Task: estimate the PBEsol result for a neutral lead-site vacancy (4-fold site) in Pb4F7I in Cmcm (24-atom cell, chemical potentials of the pure elements).
Answer: defect formation enthalpy ΔHf 5.13 eV